Calculations on AgTeO4 (space group P-1) with r2SCAN yield a distance to the next valence band of its spin of 0.44 eV.
With r2SCAN, we obtain for intermetallic Sc₅HfIn₆ (space group Immm) an elastic constant (C11) of 133 GPa, an elastic constant (C12) of 56.0 GPa, an elastic constant (C13) of 39.1 GPa, an elastic constant (C22) of 124 GPa, an elastic constant (C23) of 56.7 GPa and an elastic constant (C33) of 133 GPa.
Calculations on cubic CuLaO₃ with r2SCAN yield a mean Bader charge (La) of 2.18 e, a mean Bader charge (Cu) of 1.42 e and a mean Bader charge (O) of -1.20 e.
With r2SCAN+rVV10, we obtain for thallium actinium selenide (TlAc₃Se₂) (space group Immm) a volume of 34 Å³ per atom.
With r2SCAN+U shifted to the HSE06 gap, we obtain for potassium titanium fluoride (K₃TiF₆) (space group P1̄) a refractive index at long wavelengths of 1.43, an electronic permittivity of 2.03, a refractive index at 589 nm of 1.43, a birefringence at long wavelengths of 0.011, a birefringence at 589 nm of 0.012 and a Abbe number of 83.
With r2SCAN+rVV10, we obtain for Ta2NiSe5 (space group Cmcm) a permittivity at 633 nm (ε1) of 7.9 and a permittivity at 633 nm (ε2) of 14.
Calculations on TlBaSeBr (space group R-3m) with HSE06 yield a computed least direct gap of 2.64 eV, a computed band gap with spin-orbit coupling of 2.35 eV and a computed least direct gap with spin-orbit coupling of 2.40 eV.
Calculations on Sr2Ag3AuSb4 (space group P-4m2) with r2SCAN+rVV10 yield a permittivity at 633 nm (ε1) of 8.7 and a permittivity at 633 nm (ε2) of 11.
Calculations on intermetallic Pd₄Pt₄Bi (space group I4/mmm) with r2SCAN yield a states at the Fermi level per eV per atom of its element (Pd 4d) of 0.75, a states at the Fermi level per eV per atom of its element (Pt 5d) of 1.15, a states at the Fermi level per eV per atom of its element (Bi 6s) of 0.16 and a states at the Fermi level per eV per atom of its element (Bi 6p) of 0.17.
Calculations on recoil-free γ-ray resonance absorption by tin-119 in intermetallic Mg₂AgSn (space group P4/mmm) with r2SCAN yield an isomer shift against CaSnO3 or SnO2 (Sn) of 2.53 mm/s, a quadrupole splitting (Sn) of 0.37 mm/s, a field gradient Vzz (Sn) of -4.49 ×10²¹ V/m² and a field gradient's asymmetry (Sn) of 0.00.
Calculations on MnCrP₂O₈ (space group P1) with r2SCAN+U yield an electron density of states mass of 4.8 m_e, an effective density of conduction states at 300 K of 2.7e+20 per cm³, a distance to the next conduction band of its spin of 0.03 eV, a hole mass of 14 m_e, a hole density of states mass of 8.9 m_e and an effective density of valence states at 300 K of 6.6e+20 per cm³.
Calculations on intermetallic LaPd₄Ga₂ (space group P4₂/mnm) with r2SCAN yield a states at the Fermi level per eV per atom of its element (La 5d) of 0.55, a states at the Fermi level per eV per atom of its element (La 4f) of 0.089, a states at the Fermi level per eV per atom of its element (Pd 4d) of 0.20, a states at the Fermi level per eV per atom of its element (Ga 4s) of 0.047 and a states at the Fermi level per eV per atom of its element (Ga 4p) of 0.48.
With r2SCAN+rVV10, we obtain for lithium lead magnesium chloride (LiPbMgCl₅) (space group C2/c) a volume of 23 Å³ per atom.
With r2SCAN, we obtain for copper antimonide (Cu₅Sb) (space group Cmmm) a computed band gap of 0.0 eV.
With r2SCAN, we obtain for LaY2Al6 (space group P6/mmm) (remark: metallic, and in good metals electrons carry most of the heat) a bulk over shear modulus of 1.25, a longitudinal sound speed of 6.07 km/s, a transverse sound speed of 3.77 km/s, a mean sound speed of 4.16 km/s, a Debye temperature of 441 K and a minimum lattice thermal conductivity of 0.96 W/(m K).
With r2SCAN, we obtain for YNi2As2 (space group P4/nmm) an interband ε2 (3 eV) of 11 and an interband ε2 (5 eV) of 8.6.
Calculations on intermetallic Sc₂Co₃Pd (space group P6₃/mmc) with r2SCAN yield an interband ε2 (0.5 eV) of 68, an interband ε2 (0.75 eV) of 70, an interband ε2 (1 eV) of 43, an interband ε2 (1.25 eV) of 30, an interband ε2 (1.5 eV) of 28 and an interband ε2 (2 eV) of 25.
With r2SCAN, we obtain for bismuth palladium selenide (BiPdSe) (space group P3m1) an interband ε2 (3 eV) of 12 and an interband ε2 (5 eV) of 3.4.
With HSE06, we obtain for NaPbBr2Cl (space group Cmcm) a computed band gap of 4.2 eV.
Calculations on RhSbTe₄ (space group P2/m) with HSE06 yield a computed band gap with spin-orbit coupling of 0.00 eV.
Calculations on Ru₂LaGeP (space group I4mm) with r2SCAN yield a reflectance (450 nm) of 42 %, a reflectance (550 nm) of 46 %, a reflectance (633 nm) of 44 % and a reflectance (650 nm) of 43 %.
With r2SCAN, we obtain for Cu4Au3Ge (space group P4/mmm) a unscreened plasma energy of free electrons of 7.13 eV, a least unscreened plasma energy over polarisations of 6.93 eV, a plasmonic quality −ε1/ε2 at 633 nm of 1.4, a sunlight absorbed by an opaque piece of 23 %, a daylight through a 10 nm film of 34 % and a width of hyperbolic range of 0.00 eV.
With r2SCAN, we obtain for intermetallic Ti₂TaRh (space group P4/mmm) a nearest neighbours (Ti–Rh) of 2.69 Å and a nearest neighbours (Ti–Ta) of 2.82 Å.
With r2SCAN, we obtain for Ag2Hf(BO3)2 (space group C2/m) a volume of 12 Å³ per atom.
Calculations on rubidium actinium neptunium telluride (Rb₂AcNpTe₄) (space group P2/m) with r2SCAN+rVV10 yield a net moment of 0.0 μB per atom.
Calculations on Ba2MgAg4Ge3 (space group P-4m2) with r2SCAN yield a states at the Fermi level per eV per atom of its element (Ba 5d) of 0.46, a states at the Fermi level per eV per atom of its element (Ag 4d) of 0.081, a states at the Fermi level per eV per atom of its element (Ge 4s) of 0.038 and a states at the Fermi level per eV per atom of its element (Ge 4p) of 0.64.
With r2SCAN, we obtain for calcium bismuth fluoride (CaBiF₅) (space group C2/c) a hydrostatic bulk modulus of 51.7 GPa.
Calculations on TaP₂O₇ (space group Pa3̄) with r2SCAN yield a cohesive energy with spin-orbit coupling of 5.89 eV/atom.
Calculations on BaVO2(AsO4) (space group P21/c) with r2SCAN yield an electron mass (at 41° from the normal to the ab plane) of 12 m_e, an electron mass (along b) of 13 m_e and an electron mass (at 41° from a) of 27 m_e.
Calculations on copper aluminum phosphide (Cu₅AlP) (space group P4/mmm) with r2SCAN yield an absorption of a small sphere in water (400 to 700 nm) of 22 μm²/μm³ and an absorption of a small sphere in water (700 to 1350 nm) of 5.5 μm²/μm³.
Calculations on CdCu₂GeSe₂S₂ (space group C2) with r2SCAN yield an energy of formation of -0.5 eV per atom.
Calculations on Sc5Ge2Bi (space group I4/mcm) with r2SCAN yield an electrons outside the atoms per formula unit of 0.28.